DFT-r2SCAN predicts that Y2Rh6P in Fm-3m has an atomic volume of 16 Å3/atom.